DFT results

| Compound | Space group | Functional | Remark | Formation energy [eV per atom] |
|---|---|---|---|---|
| HfTi2VN4 | Cm | MACE-MPA-0 (machine-learned potential) | - | -1.58 |
| Fe3GeO4 | I-42m | r2SCAN+rVV10 | not the ground state | -1.04 |
| BeMg4Se5 | I-4 | DFT-PBEsol | - | -1.11 |
| Nb2GeSTe | P3m1, no. 156 | optB88-vdW | - | -0.49 |
| Cs2PtBi2 | Cmcm, no. 63 | PET-OMat-S (machine-learned potential) | - | -0.34 |
| MgSc4Ir2 | R-3m, no. 166 | DFT-r2SCAN | - | -0.73 |
| MoReTe4 | P2_1/m, no. 11 | PET-OMAD-S (machine-learned potential) | doubtful: it includes the strain energy of another functional's geometry | -0.09 |
| Ca2CdAsSb | Cmc21 | DFT-PBEsol | - | -0.88 |
| Mg3Y4Co2 | P2/m, no. 10 | DFT-HSE06 | doubtful: it includes the strain energy of another functional's geometry | -0.04 |
| Sc2FeIn4Sn2 | I4/mmm, no. 139 | DFT-HSE06 | - | -0.09 |
| BaRh3Ge2 | P6/mmm, no. 191 | RPA@r2SCAN | - | -0.68 |
| KNaBeGeBr6 | R3, no. 146 | DFT-r2SCAN | - | -1.37 |
| In6AlP7 | R3m, no. 160 | DFT-PBEsol | - | -0.24 |
| Cs2CaSnO4 | P1, no. 1 | vdW-DF | doubtful: it includes the strain energy of another functional's geometry | -1.99 |
| ordered In0.4Al0.6As0.2Sb0.8 | Cm, no. 8 | DFT-r2SCAN | - | -0.29 |
| AlB3As4 | R3m, no. 160 | PET-OMat-S (machine-learned potential) | - | 0.04 |